DFT results

| Compound | Symmetry | Functional | Remark | Maximum zone-center phonon frequency (no LO-TO splitting) [cm⁻¹] |
|---|---|---|---|---|
| BeNa2F4 | I-42m | DFT (PBEsol) | without LO-TO splitting | 793 |